Simulation summary

MgTiRhAl intermetallic (F-43m, no. 216) | r2SCAN | C11: 186 GPa | C12: 118 GPa | C44: 105 GPa